Simulation summary

* Ga2STe2 (Imm2): HSE lattice constant a 4.146 angstrom, b-axis lattice constant 12.01 angstrom, unit-cell edge length c 5.931 angstrom, ρ 4.800 g/cm^3, average nearest-neighbor distance 2.396 angstrom, shortest interatomic distance 2.230 angstrom
* β1-Cu3Al, point defect Cr_Cu (next to 4 Al and 4 Cu), 1 in 24: r²SCAN lattice constant a 5.805 angstrom, avg. dopant–NN distance (8 neighbors) 2.582 angstrom, ΔV/V (per-atom volumes) 1.169 %
* Heusler MnRu2Sb, point defect Co_Mn, 1 in 8: r²SCAN lattice constant a 6.196 angstrom, avg. dopant–NN distance (8 neighbors) 2.671 angstrom, ΔV/V (per-atom volumes) -0.456 %
* Ba2Bi2O2Te3 (C2/m): r²SCAN lattice constant a 14.70 angstrom, b-axis lattice constant 4.406 angstrom, unit-cell edge length c 10.09 angstrom, ρ 6.634 g/cm^3, average nearest-neighbor distance 2.569 angstrom, conventional unit-cell parameter β 122.0 °